Computed values

Compound	Space group	Functional	Calculated E_g [eV]
thallium iron hafnium sulfide (TlFeHfS3)	Cmcm	HSE06	0.00
C11H16N4O5	P21	HSE06	5.20
cesium indium bromide (Cs4InBr7)	C2	r2SCAN+rVV10	2.67
Ni5FeO4(BO3)2	Pmc21	HSE06	1.19